When hexagonal intermetallic Ba3Sr3ZnIn2 (P-62m) is calculated with r2SCAN meta-GGA, the Sr NQCC (absolute value) is 46.9 MHz, the highest Sr NQR frequency is 7.81 MHz, the V_zz at the Zn nucleus is 4.26 ×10²¹ V/m², the Zn-site field-gradient asymmetry parameter is 0.00, the Zn NQCC (absolute value) is 12.6 MHz and the highest Zn NQR frequency is 3.77 MHz.
When triclinic rubidium cadmium plutonium oxide Rb2CdPu3O12 (P-1) is calculated with r2SCAN+U, the mean Bader basin volume V_Bader of Rb is 31.8 Å^3, the mean Bader basin volume V_Bader of Cd is 14.2 Å^3, the mean Bader basin volume V_Bader of Pu is 13.5 Å^3 and the mean Bader basin volume V_Bader of O is 16.8 Å^3.
When YGa2Al (Cmcm) is calculated with r2SCAN meta-GGA, the average Bader charge of Y is 1.52 e, the average Bader charge of Ga is -1.13 e and the average Bader charge of Al is 0.74 e.
We ran r2SCAN+rVV10 on monoclinic In4Se3S2 (C2/m) and found that its density of states at the Fermi level is 0.22 per eV per atom.